DFT results

Calculations on tetragonal SrBi₂Ta₂O₉ with DFT (r2SCAN) yield a total magnetic moment per atom of 0.00 μB/atom.